Compound  Case  Theory  Remark  Result
solid Ga2(C2H7N2)2(Me)4 (C2H7N2 has SMILES CN(C)[NH-])  molecular crystal, space group P-1, 1 formula unit per primitive cell  PBE0-D4//rev-vdW-DF2  the same calculation in rev-vdW-DF2 missed its lab check on differences between like compounds; melting and decomposition are ignored; this method overstates metal-organics' vapor pressures, on average over tenfold  vapour pressure at 25 °C expressed as log₁₀(p/Pa) 1.1; vapour pressure at 75 °C expressed as log₁₀(p/Pa) 3.3; vapour pressure at 125 °C expressed as log₁₀(p/Pa) 5.0; T$_{sub}$(P$_{vap}$ = 1 Torr) 319 K
AlCl3 adsorbed on bare diamond(100), with symmetric dimers (2×1)  coverage 0.99 per nm², intact  RPA@PBEsol//r²SCAN+rVV10  not checked against measurements; partly dissociated, with a bond stretched by over 18%; counts from the monomer, though the vapour can be largely dimers  E$_{slab}$+ads − E$_{slab}$ − E$_{ads}$,free -1.89 eV